thermal ALD of Mo on Mo(110) using MoF<sub>5</sub> and B<sub>2</sub>H<sub>6</sub>, doses: 10 Pa for 2 s then 100 Pa for 10 s, with 5 s purges; a mean-field microkinetic model on RPBE//rev-vdW-DF2 (worse than guessing on published processes) (remark: this model missed its lab check; self-limited growth); net Mo growth per cycle (300 °C) 2.0 atoms/nm²; net Mo growth per cycle (400 °C) 1.3 atoms/nm²